First-principles data

PBEsol predicts that Ti₂HfCN₂ (P3m1) ((0001) in-plane biaxial strain of -1.2%) has an electronic DOS in a window of about ±0.2 eV centered on the Fermi energy of 0.346 states/eV per atom, a strain energy per atom of 5.330 meV/atom and a direction-averaged in-plane stress σip (positive for tension) of -6.907 GPa. SCAN predicts that RuIr (P3̄m1) has an electronic DOS in a window of about ±0.2 eV centered on the Fermi energy of 0.781 states/eV per atom and a mean Fermi velocity ⟨vF⟩ of 5.679 10⁵ m/s. r2SCAN predicts that La2CdSi (Amm2) (remark: doubtful: the average over energy may be far from the value at the Fermi level itself, and can even change the other way) has an electronic DOS in a window of about ±0.2 eV centered on the Fermi energy of 0.928 states/eV per atom. PW91 predicts that Ta₂Cu (P4/mmm) has an electronic DOS in a window of about ±0.2 eV centered on the Fermi energy of 0.625 states/eV per atom, a mean Fermi velocity ⟨vF⟩ of 4.522 10⁵ m/s, a Hill shear modulus of 51.27 GPa, a VRH-averaged elastic modulus E of 140.2 GPa, an elastic constant C11 of 249.1 GPa and an elastic constant C12 of 141.3 GPa. PBEsol gives Cd₃S₂Se (P3̄m1) an electronic DOS in a window of about ±0.2 eV centered on the Fermi energy of 0.168 states/eV per atom, a Hill shear modulus of 35.13 GPa, a VRH-averaged elastic modulus E of 91.86 GPa, an elastic constant C11 of 123.6 GPa, an elastic constant C12 of 56.38 GPa and an elastic constant C13 of 58.55 GPa. PBEsol predicts that MoNiAl₂ (Fm3̄m) has an electronic DOS in a window of about ±0.2 eV centered on the Fermi energy of 0.812 states/eV per atom and a mean Fermi velocity ⟨vF⟩ of 4.119 10⁵ m/s. PBE gives D022 VAl₃ (I4/mmm) (remark: doubtful) an electronic DOS in a window of about ±0.2 eV centered on the Fermi energy of 0.209 states/eV per atom. PBEsol gives PbTaO3Se (Amm2) (on the lattice of PbRuO3Se) an electronic DOS in a window of about ±0.2 eV centered on the Fermi energy of 0.647 states/eV per atom. PBE gives GePbCSn (P3m1) an electronic DOS in a window of about ±0.2 eV centered on the Fermi energy of 0.449 states/eV per atom and a mean Fermi velocity ⟨vF⟩ of 7.305 10⁵ m/s. PBEsol predicts that LaFePtGe₂ (I4̄m2) ((001) in-plane biaxial strain of +3%) has an electronic DOS in a window of about ±0.2 eV centered on the Fermi energy of 0.785 states/eV per atom, a spin polarization around the Fermi energy of -37.00 % and a highest spin moment of any atom of 2.323 μ_B. PBEsol predicts that Li₃SeS₂ (P4/mmm) (under 20 GPa pressure) has an electronic DOS in a window of about ±0.2 eV centered on the Fermi energy of 0.225 states/eV per atom. LDA predicts that TaWCo6 (P-6m2) (-3% uniaxial strain along [0001]) has an electronic DOS in a window of about ±0.2 eV centered on the Fermi energy of 0.916 states/eV per atom.